YSc2In3N6 in P4/mmm, neutral Y vacancy, 48-atom cell
functional: r2SCAN+rVV10
remark: doubtful: the moment doesn't fit the electron count, so bands are partly filled on this k-mesh
cell spin magnetic moment: 1.647 Bohr magnetons
maximum local spin moment: 0.151 Bohr magnetons

Ta2RuPt in C2/m, (0 0 1) slab, 4.8 Å slab
functional: HSE06 hybrid DFT
vacuum work function: 4.80 eV

YLuGe2O7 in C2
functional: AM05
mean atomic volume: 13.9 Å³ per atom

In2BNP2 in P3m1, Ge_B, 1 of 4 replaced
functional: r2SCAN meta-GGA
remark: doubtful: it includes the strain energy of another functional's geometry
ΔE_sub: 0.20 eV

HfTiGe4 in Amm2, (010) surface, 3.7 Å film
functional: vdW-DF2
density of states within about 0.2 eV of the Fermi energy: 0.847 states/eV per atom

YScGe2 in Pmc21, (010) surface, 11.1 Å film
functional: DFT (PBEsol)
density of states within about 0.2 eV of the Fermi energy: 0.743 states/eV per atom

YCuSi in P-6m2, (11-20) slab, 8.1 Å slab
functional: DFT (PBEsol)
density of states within about 0.2 eV of the Fermi energy: 0.632 states/eV per atom

Mo2S2SeTe in Pm, atomically thin sheet, 2-layer stack
functional: DFT-LDA
remark: doubtful
VBM depth below vacuum: 4.77 eV

Na5PO4Te in P4/nmm
functional: mBJ
electron band mass: 0.52 m_e

NaO in Cmce, neutral V_Na, 32-atom supercell
functional: DFT (PBEsol)
cell spin magnetic moment: 0.984 Bohr magnetons
maximum local spin moment: 0.107 Bohr magnetons

Sr2CuO2ClBr in I4mm, (1 0 0) slab, 7.9 Å slab
functional: DFT (PBEsol)
surface energy: 0.80 J m-2

VWSn in I4/mmm, (110) surface, 4.5 Å film
functional: DFT (PBEsol)
mean nearest-neighbour distance: 2.561 angstrom
z_max − z_min of the slab's atomic positions: 2.599 angstrom
minimum interatomic distance: 2.440 angstrom

Ba2AuS3 in C2/m, Cu_Au, 1 of 5 replaced
functional: DFT (PBEsol)
cell parameter a: 6.498 angstrom
lattice parameter b: 15.34 angstrom
lattice constant c: 4.254 angstrom
average bond length at the dopant site (4 nearest neighbors): 2.328 angstrom
change in cell volume per atom: -1.003 %

TaMo5 in P-3m1
functional: EAM (force field)
arithmetic mean of the Voigt and Reuss shear moduli: 114.1 GPa
Young's modulus E in the Hill approximation: 298.3 GPa
elastic tensor component C11: 408.1 GPa
elastic tensor component C12: 181.4 GPa
elastic tensor component C13: 184.7 GPa
elastic tensor component C33: 406.1 GPa

SnGe in Cm, P_Ge (next to 2 Ge and 2 Sn), 1 of 18 replaced
functional: DFT-LDA
remark: doubtful: it includes the strain energy of another functional's geometry
ΔE_sub: 0.34 eV

Ti2CrIr in Fm-3m, V substituting for Cr, 25% V
functional: r2SCAN meta-GGA
density of states within about 0.4 eV of the Fermi energy: 0.646 states/eV per atom
spin polarization near the Fermi level: -74.33 %
cell spin magnetic moment: 4.546 Bohr magnetons
maximum local spin moment: 1.998 Bohr magnetons